DFT results

- Al₂Si₂O₇ in Fd3̄m: rSCAN volume per atom 8.2 Å³ per atom